Computed values

CF4* on bixbyite In2O3(111) fluorinated with 3.4 bridging F per nm², not dissociated, surface concentration 0.56E14 cm-2 / r²SCAN+rVV10 (remark: not checked against measurements) / electronic adsorption energy ΔE_ads, exothermic negative -0.41 eV
one chlorine atom introduced into the amorphous Ta50Si20N30 structure, mean value for the set of cells / r²SCAN on a learned potential's geometries (remark: a lower path may have been missed; the chain of hops may not join up in DFT; a learned potential made the glass) / mean jump length a along the easiest percolation path 1.4 Å
vacant O site near the interface of SiO2 on the (001) surface of Si0.5Ge0.5 strained to Si, 0.9 Å into the Si0.5Ge0.5 from interface 1, total charge 0, reaction: Si-Si + HF → Si-F + H-Si / RPBE + transition-state theory with a kT/h prefactor (remark: one path at one site in one model; the reactants have a lower arrangement; not checked against measurements) / log10 of the ZPE-corrected forward rate constant in s⁻¹ at 125 °C 4.0 / log10 of the ZPE-corrected forward rate constant in s⁻¹ at 400 °C 7.9
OH/H-terminated GaAs(110) (OH on every top Ga, H on every top As), etch step *Ga + *AsH + HF(g) + NH3(g) → *Ga-F + *AsH-H + NH3(g) (HF splitting its H-F bond over Ga and AsH, with NH3 as the proton's relay), surface area of 1.35 nm² per cell / HSE06-D3(BJ)//r²SCAN+rVV10 (remark: not checked against measurements; a better way to the gas may need less; other bonds change too; the surface is metastable, as it has a lower form) / overall barrier including desorption (largest rise from any state to a later one) 2.61 eV
reaction SiH3CH3* → CH3* + SiH3* on Si-terminated NbSi2(10-12) precovered with 7.8 CH3 per nm², in-plane cell area 1.53 nm² / RPBE//rev-vdW-DF2 (remark: the surface itself rearranges; the layer rearranges into a higher form than its reference, and a lower one may exist; the barrier may be far too high, as the path may not begin at the reactant's lowest pose; may include a further rebuilding of the surface; only an estimate, as no saddle converged) / activation barrier for the back reaction starting from separately adsorbed products 1.19 eV
a single Pd adatom on bare InP(110), including any reaction with the surface / DFT (PBEsol) (remark: the same calculation in r2SCAN+rVV10 missed its lab check; an atom lies within the surface; it reacts with the surface, and a lower structure may well be missing) / −E_ads, relative to the free atom (positive for stable adsorption) 4.13 eV
O_i near the SiO2/4H-SiC(11-20) interface, 7.4 Å deep in the 4H-SiC at interface 2, 0 charge state bonded to 1 C + 1 Si, -2 charge state bonded to 4 Si / HISS (remark: one site in one model; the same calculation in HSE06 missed its lab check) / E(0/-2) − EV in terms of the 4H-SiC valence band edge 3.00 eV
gaseous ScCl2(NiPr2), name: dichloro(diisopropylamido)scandium / B2GP-PLYP-D3(BJ)//ωB97X-D3(BJ) (remark: not checked against measurements) / ionization energy without geometry relaxation 8.26 eV / adiabatic ionization energy 7.77 eV / VEA -0.04 eV / adiabatic electron affinity (EA_a) 0.84 eV / anion vertical detachment energy 1.21 eV
amorphous Ga-Zn oxide (Ga:Zn = 1:5), O atom (bonded to 1 Ga and 2 Zn; 3.69 Å from the defect) at interstitial H (charge +1; as a hydroxyl; nearest metals Zn at 2.4 Å, Zn at 2.5 Å, Zn at 2.6 Å, Zn at 2.6 Å and Ga at 2.8 Å) / r2SCAN meta-GGA (remark: such values missed their lab check; a learned potential made the glass) / ¹⁷O quadrupole coupling constant (C_Q) 4.92 MHz / EFG tensor asymmetry 0.31
hydroxylated m-HfO2(001) with 7.6 bridging OH/nm², band of the antisymmetric Hf-O stretch of OH bonded to two Hf (4 modes per cell) at the reacting site after the step O-H* + MoO2Cl2 → O-MoO2Cl* + HCl, in-plane cell area of 1.1 nm² / DFT (PBEsol) (remark: not checked against measurements; the product may have lower forms; less sure, as it couples to atoms that were held; rough, from few k-points) / in-plane IR intensity per cell (x + y) 940 km/mol
theta-aluminum(III) oxide, F–vacancy complex (F_{O}–V_{O}), charge 0, spin 1/2, on the O site with 3 Al at a mean 1.83 Å and the O site with 3 Al at a mean 1.79 Å, about C1 symmetry, nucleus: F with 3 Al at 1.92 to 2.14 Å, part of the defect, 2.14 Å from the atom with the most spin / r²SCAN on HSE06 geometries (remark: in a test radical the isotropic part was over 25% off the all-electron value) / isotropic ¹⁹F hyperfine coupling constant 328 MHz / axial component b of the fluorine-19 hyperfine interaction (A∥ = a_iso + 2b) 23.8 MHz
CH3N(CH2)CH2 adsorbed on Al/Cu-terminated θ-CuAl2(101) / r²SCAN+rVV10//rev-vdW-DF2 (remark: the same calculation in rev-vdW-DF2 missed its lab check) / E_f [CH4(g)/NH3(g)/H2(g) reference] 3.25 eV